Computed values

At the HSE06 level, the (011) surface of Rb3PO4 (space group Pnma) (ending in Rb over Rb and O, from the bulk band edges) shows an ionization energy of 4.60 eV. At the r²SCAN level, the (011) surface of Ag2Pd(SO4)2 (space group P-1) (ending in Ag over O) shows a Δz of surface Ag (positive away from the slab center) of -0.53 Å. According to r2SCAN with HSE06 band edges, the point defect Al_Si in SrY2Si3O10 (space group P-1) (site multiplicity 2, Wyckoff letter i, coordinates 0.17, 0.86, 0.33) (remark: further charges may be stable) has a ZPL of the conduction-band-to-defect transition (initial charge state 0) of 5.28 eV, a relaxation energy E_rel (electron capture, initial charge 0) of 1.55 eV, a mean phonon energy ħω for electron capture at q = 0 of 66 meV, a S (Huang–Rhys, lower bound) for e⁻ capture at q = 0 of 23.5, a classical barrier for nonradiative electron capture in the 0 charge state of 2.26 eV and a photoluminescence peak energy for radiative recombination of a conduction-band electron with the defect in charge state 0 of 3.74 eV. At the r2SCAN with HSE06 band edges level, the point defect N_O in ilmenite-type MgSnO3 shows an E_ZPL (hole capture, initial charge -1) of 2.84 eV, a relaxation energy for hole capture in charge state -1 of 1.03 eV, a mean phonon energy E_ph for capture of a hole by the -1 charge state of 57 meV, a lower bound on the HR factor for hole capture at charge -1 of 18.0, a classical hole capture barrier (q = -1) of 0.80 eV and a luminescence band maximum for radiative capture of a hole by the defect with charge -1 of 1.81 eV. At the r²SCAN level, S vacancy in 2H-WS2 (space group P63/mmc) shows a transition level ε(0/-) measured from the VBM of 0.89 eV. According to r2SCAN with HSE06 band edges, La3Cu3Sb4 (space group I-43d) (remark: only lower bounds) has a p-type Fermi-level pinning energy relative to the valence band maximum of -0.59 eV and a depth of the n-type pinning level below E_C of 0.06 eV. At the r2SCAN with HSE06 band edges level, interstitial H in Ca2Mg(PO4)2·2H2O (space group P-1) (in the growth that favours it most) shows a defect formation energy with E_F halfway between the VBM and CBM of 1.77 eV. According to r²SCAN, the (111) surface plane of Heusler Co2MnSb (space group Fm-3m) (Mn-terminated, with Co beneath) has a work function φ of 3.99 eV. According to r2SCAN with HSE06 band edges, O vacancy in Sr3W2O9 (space group C2/c) (site 8f at 0.16 0.01 0.41, in the growth that favours it most) (remark: further charges may be stable) has a defect formation energy with E_F halfway between the VBM and CBM of -1.39 eV. According to r²SCAN, the (001) surface plane of Sr2MgZn4Sn3 (space group P-4m2) (terminated by a half-occupied layer of Sr, with Sn beneath) has a work function φ of 3.10 eV. According to r²SCAN, a random alloy of ScV0.75P0.25O4 (space group I41/amd) has a volume per atom of 11.4 Å3/atom. At the r2SCAN with HSE06 band edges level, the point defect Cl_O in tuite (Ca3(PO4)2) (Wyckoff site 18h, x = 0.16, y = 0.84, z = 0.57, growth conditions giving the lowest defect formation energy) shows a ΔE_f(q = +1) with the Fermi energy at the VBM of 0.18 eV, a ΔE_f(q = 0) with the Fermi energy at the VBM of 5.64 eV and a ΔE_f(q = -1) with the Fermi energy at the VBM of 9.88 eV. At the r2SCAN with HSE06 band edges level, the point defect N_O in CaIrO3-type MgGeO3 (Wyckoff site 8f, x = 0, y = 0.37, z = 0.56) shows a transition level ε(3+/2+) measured from the VBM of 0.22 eV, a transition level ε(3+/2+) measured down from the CBM of 4.51 eV, a transition level ε(2+/+) measured from the VBM of 1.17 eV, a transition level ε(2+/+) measured down from the CBM of 3.56 eV, a transition level ε(+/0) measured from the VBM of 1.73 eV and a transition level ε(+/0) measured down from the CBM of 3.00 eV. According to r²SCAN, the (01-15) surface plane of V2Fe3Ge2 (space group R3m) (Ge-terminated, with Fe and V beneath, from the bulk band edges) has an ionization energy of 4.86 eV. At the r2SCAN+rVV10 with HSE06 band edges level, Zn vacancy in MgZnSe2 (space group Cm) (site 2a at 0.75 0 0.25, in the growth that favours it most) shows a defect formation energy with E_F halfway between the VBM and CBM of 1.51 eV. At the r²SCAN level, the (001) surface of SrZrO3 (space group Cmcm) (ending in Sr2O2 over O and, on the other side, ending in O over Zr2O2) shows an average surface formation energy of 1.21 J/m^2, an occupied surface-state energy relative to the VBM of 0.67 eV and a mean surface stress (f_xx + f_yy)/2 (tension positive) of 1.0 N/m. According to r²SCAN, the (001) surface plane of Sn2O(CN2) (space group Pccn) (terminated by a half-occupied layer of O, with N beneath, from the bulk band edges) has an E_vac − E_CBM of 3.80 eV. At the HSE06 level, S migration by the interstitial mechanism in In2O3 (space group Ia-3) (bixbyite, charge +2) shows an E_m (3D) of 1.53 eV. According to r2SCAN+U, the (110) surface plane of monoclinic Ba2CoSi2O7 (O-terminated, with O and Si beneath) has a theoretical surface electronic gap of 3.36 eV. At the r2SCAN with HSE06 band edges level, the point defect Mg_Na in NaCa2Si3O8(OH) (space group P-1) (at the chemical potential limit most favorable to the defect) (remark: further charges may be stable) shows a ΔE_f(q = +1) with the Fermi energy at the VBM of -1.82 eV and a ΔE_f(q = -1) with the Fermi energy at the VBM of 10.40 eV. At the HSE06 level, the (10-11) surface of SrMn(SO4)2 (space group R-3) (ending in O over half a plane of Mn and O, from the bulk band edges) shows an ionization energy of 7.94 eV. At the r2SCAN+rVV10 with HSE06 band edges level, Zn3BeTe4 (space group I-42m) shows a p-type Fermi-level pinning energy relative to the valence band maximum of -0.68 eV and a depth of the n-type pinning level below E_C of 1.02 eV. At the r2SCAN+rVV10 level, the (010) surface of In4Se3S (space group Pmn21) (ending in 2 In over 2 Se) shows a γ_surf of 0.10 J/m^2. According to r²SCAN, the (011) surface plane of CaCu5Al7 (space group Imm2) (CuAl-terminated, with 2 Al beneath) has a work function φ of 4.29 eV.